Calculated properties

Formula, Space group, Case, Theory, Remark, Density of states within about 0.4 eV of the Fermi level [states/eV per atom]
Ta-Mn-Rh compound TaMn4Rh, F-43m, "vanadium-on-Mn substitution, sublattice concentration 1/16", HISS, doubtful: the cell isn't fully relaxed, 0.396